Simulation summary

In3Au2Sb2P3 [Cm, no. 8] / r²SCAN (remark: doubtful: the cell and its end members may not have kept one structure) / alloy formation enthalpy from the C2/m parent compounds In3Au2Sb5 and In3Au2P5 22.52 meV per atom
Zr3Ga3Al [C2/m], (001) surface, 12.6 Å film / r2SCAN+D3(BJ)-ATM (remark: doubtful: it includes the strain energy of another functional's geometry) / γ_surf 2.12 J m-2